Simulation summary

crystal; system; functional; remark; result
CH3CHI on the Ru(0001) surface at a p-cymene precoverage of 0.6 molecules nm⁻²; 1.59 nm² cell, cymene: p-cymene; rev-vdW-DF2; -; "shortest adsorbate-to-substrate H–Ru bond distance 1.96 Å; shortest adsorbate-to-substrate I–Ru bond distance 2.73 Å; length of the longest C-H bond within the adsorbed species 1.22 Å; internal C-C bond length of the adsorbate 1.44 Å; d(C–I) in the adsorbate 2.15 Å"
atomic H adsorbed on Ru/Si-terminated CsCl-type RuSi(110) precovered with 13.4 O per nm²; 0.97 nm² cell; rev-vdW-DF2; "the surface itself rearranges; the layer rearranges into a lower form than its reference; an adsorbed state may be short-lived; the layer has a lower arrangement that the search missed; may include a further rebuilding of the surface"; shortest adsorbate-to-substrate H–Ru bond distance 1.70 Å